formula & space group & system & observed & functional & result \\
\hline
PdBi & P63/mmc & - & - & WC & density of states within about 0.2 eV of the Fermi energy 0.477 states/eV per atom; mean Fermi velocity ⟨vF⟩ 8.335 10⁵ m/s \\
Nb2AlC MAX phase & No. 194 & - & - & PBEsol & density of states within about 0.2 eV of the Fermi energy 0.396 states/eV per atom \\
ZrGa3 & I4/mmm & on the lattice of TiGa3 & - & optB88-vdW & density of states within about 0.2 eV of the Fermi energy 0.266 states/eV per atom; mean Fermi velocity ⟨vF⟩ 7.490 10⁵ m/s \\
CuAl6 & No. 148 & - & - & r2SCAN & density of states within about 0.2 eV of the Fermi energy 0.363 states/eV per atom \\
TiPt2 & No. 65 & - & - & LDA (VWN) & density of states within about 0.2 eV of the Fermi energy 1.075 states/eV per atom; max. atomic spin moment ms 0.000 μB \\
Ti2MoCN2 & P3m1 & - & - & PBE & density of states within about 0.2 eV of the Fermi energy 0.464 states/eV per atom \\
RuNbN2 & No. 164 & at the lattice parameters of TaNbN2 & - & AM05 & density of states within about 0.2 eV of the Fermi energy 0.804 states/eV per atom \\
K & Im-3m & - & shear modulus 1.3 GPa (bcc), Young's modulus 3.53 GPa (bcc), C11 3.71 GPa (bcc, single crystal, 295 K), C12 3.1 GPa (cubic, single crystal, 298 K, adiabatic) & PBEsol & density of states within about 0.2 eV of the Fermi energy 0.747 states/eV per atom; mean Fermi velocity ⟨vF⟩ 8.189 10⁵ m/s; polycrystalline shear modulus in the Voigt-Reuss-Hill approximation 1.29 GPa; Hill-averaged Young's modulus 3.46 GPa; c11 4.19 GPa; c12 3.49 GPa \\